Computed values

r2SCAN run on Sc₂Co₃Al (R3̄m, #166), neutral point defect v_Al, 24-atom supercell (remark: doubtful: the cells may be in different spin or electronic states, so their differences needn't come from the stated change) finished: density of states within about 0.4 eV of the Fermi energy = 0.819 states/eV per atom
HSE03 run on Ni₃InSnS₂ (R3̄m, #166), point defect Ge_In, substitution level 1/4 finished: density of states within about 0.4 eV of the Fermi energy = 0.311 states/eV per atom
LDA run on delafossite PdCoO₂ (R3̄m, #166), point defect W_Co, x_W = 25% finished: density of states within about 0.4 eV of the Fermi energy = 0.642 states/eV per atom
PBEsol run on α-WP₂, point defect Sn_W, substitution level 1/12 finished: density of states within about 0.4 eV of the Fermi energy = 0.339 states/eV per atom